Computed values

HSE run on diffusion of the pair of substitutional As and a vacancy on Si sites along the Σ7 (321)[-111] symmetric tilt grain boundary in diamond-cubic Si, charge 0 (remark: not checked against measurements) finished: migration barrier (along [-111]) = 2.81 eV, migration barrier (along [1-45]) = 2.81 eV, migration barrier in the easiest direction minus the bulk's = 1.63 eV, migration barrier in the easiest direction minus the bulk's, plus the segregation energy = -0.88 eV
r²SCAN run on CoSi2 in Fm-3m, Co on Si's site paired with one Si vacancy (remark: this method missed its lab check on diffusion in compounds; its lowest form is 2 × Si vacancy plus Co interstitial; a lower path may exist) finished: migration barrier = 1.59 eV, activation energy of diffusion, formation plus migration (stoichiometric crystal at 300 °C) = 6.16 eV, saddle-point energy relative to the unreconstructed defect = 1.55 eV
GGA-PBEsol run on diamond (C), Au_i diffusion, path: the lowest for long-range travel, charge +1 finished: migration barrier = 4.85 eV
r²SCAN run on NTa2 in #162, Al diffusion by exchange with a vacancy, on Ta's site, paired with a vacancy of Ta (remark: not checked against measurements; activation energies built on it missed their lab check) finished: migration barrier (within the (001) plane) = 3.51 eV, upper bound on the migration barrier (in all three dimensions) = 3.92 eV, top of the highest hop in which the guest moves (above the lowest guest-vacancy pair) = 0.84 eV
r²SCAN run on rhombohedral AlLaO3, F_i diffusion, path: the lowest for long-range travel, charge -1 (remark: not checked against measurements) finished: migration barrier = 0.73 eV
RPBE on r²SCAN geometries run on NV in #187, Co diffusion by exchange with a vacancy, on N's site, paired with a vacancy of N (remark: not checked against measurements; an upper bound; a lower path may be missing; activation energies built on it missed their lab check) finished: migration barrier (within the (001) plane) = 3.24 eV, top of the highest hop in which the guest moves (above the lowest guest-vacancy pair) = 1.52 eV
r²SCAN run on NTi, vacancy-assisted diffusion of substitutional Pt on Ti sites, path: the lowest for long-range travel (remark: not checked against measurements) finished: migration barrier = 3.70 eV, migration volume (positive if pressure raises the barrier) = 6.3 Å³, slope of the migration barrier with tensile biaxial strain in the (001) plane (minimum over orientations) = -291 meV/%, slope of the migration barrier with tensile biaxial strain in the (001) plane (maximum over orientations) = -128 meV/%, slope of the migration barrier with tensile strain under uniaxial stress along [100] (minimum over orientations) = -119 meV/%, slope of the migration barrier with tensile strain under uniaxial stress along [100] (maximum over orientations) = 14 meV/%
PBEsol on r²SCAN geometries run on Si2Ti in #70, Ag diffusion by exchange with a vacancy, on Ti's site, paired with a vacancy of Ti, axes a < b < c (remark: not checked against measurements; an upper bound; activation energies built on it missed their lab check) finished: migration barrier (in all three dimensions) = 4.24 eV, top of the highest hop in which the guest moves (above the lowest guest-vacancy pair) = 3.73 eV
GGA-PBEsol run on diffusion of the Co self-interstitial along the coincidence interface of Si-terminated CoSi2(111) with Si-terminated 3C-SiC(111), matched at 9:13 surface cells, rotated by 13.9°, SiC strained by 1.5% and 1.5% (remark: the same calculation in r2SCAN missed its lab check; an idealized interface; not relaxed in its magnetic state) finished: migration barrier (along [-101]) = 2.59 eV, migration barrier (along [1-21]) = 2.59 eV, migration barrier in the easiest direction minus the bulk's = 0.00 eV, migration barrier in the easiest direction minus the bulk's, plus the segregation energy = 0.21 eV
RPBE run on Au_ad on Al/Au-terminated P21/m-AuAl(10-1), ideal cut, lowest-energy termination, cell with β = 92° (remark: the same calculation in r2SCAN missed its lab check on pure metals' adatoms; may depend on the cell's size; this ideal face wouldn't be stable in equilibrium) finished: migration barrier (along [010]) = 0.37 eV, migration barrier counted from the lowest metastable state on its path (along [010]) = 0.13 eV
DD-PBE0 run on diffusion of the Al vacancy along the (01-12) twin boundary in corundum Al2O3, charge -3 (remark: not checked against measurements; no finite-size charge correction) finished: migration barrier (along [2-1-10]) = 0.87 eV, migration barrier (along [01-1-1]) = 1.03 eV, migration barrier in the easiest direction minus the bulk's = -1.37 eV
PBEsol on r²SCAN geometries run on Mo in #229, Fe diffusion by exchange with a vacancy, on Mo's site, paired with a vacancy of Mo (remark: not checked against measurements) finished: migration barrier (in all three dimensions) = 1.06 eV, top of the highest hop in which the guest moves (above the lowest guest-vacancy pair) = 0.80 eV, solute-vacancy binding energy (positive if they attract) = 0.05 eV
RPBE+D4 run on diffusion of the Mo self-interstitial in bulk tetragonal MoSi2 (remark: the same calculation in r2SCAN missed its lab check) finished: migration barrier = 1.33 eV
GGA-PBEsol run on Al(311) surface vacancy (fcc), in a larger cell of 132 sites, ideal cut (remark: the same calculation in r2SCAN missed its lab check on pure metals' adatoms) finished: migration barrier (along [0-11]) = 0.48 eV, migration barrier (across [0-11]) = 0.76 eV
RPBE run on diffusion of the Si vacancy in bulk fluorite NiSi2 (remark: not checked against measurements) finished: migration barrier = 1.20 eV
GGA-PBEsol run on diffusion of the Ni self-interstitial along the coincidence interface of NiAl(110) with Ru(0001), matched at 8:15 surface cells, rotated by 30°, Ru strained by -0.2% and -2.2% (remark: the same calculation in r2SCAN missed its lab check; an idealized interface; may depend on the cell's width) finished: migration barrier (along [1-10]) = 1.44 eV